Simulation summary

| formula | space group | theory | result |
|---|---|---|---|
| La2NS | R-3m | r²SCAN | density 6.15 g/cm³; cohesive energy 5.89 eV/atom; states at Fermi level 0.40 per eV per atom |
| Zn2ErSi2 | I4/mmm | r²SCAN | density 6.90 g/cm³; energy above competing phases 103 meV/atom; states at Fermi level 0.33 per eV per atom |